hexagonal Sc3In in #194 | optB88-vdW | longitudinal elastic wave velocity 5.10 km s⁻¹ | vT 2.94 km s⁻¹ | Debye temperature 343 K; vs experiment: Debye temperature 343 K (from elastic constants, sound velocity)